r2SCAN+D3(BJ) run on trigonal SnPtTe3S [P3m1], uniaxially strained by +1% along [11-20], zero transverse strain finished: average nearest-neighbor distance = 2.727 angstrom, shortest S–X distance (X in the first shell) = 2.698 angstrom, largest S–ligand distance in the first coordination shell = 2.717 angstrom